Computed values

EuRh3C (Pm-3m) by DFT (r2SCAN) => formation energy -0.28 eV/atom
Pd₅Bi (C2/m) by DFT (r2SCAN) => formation energy -0.20 eV/atom
Ag₃F₂ (I4/mmm) by DFT (r2SCAN) => formation energy -0.94 eV/atom
Y₄Ni₃C₅ (C2/m) by DFT (r2SCAN) => formation energy -0.42 eV/atom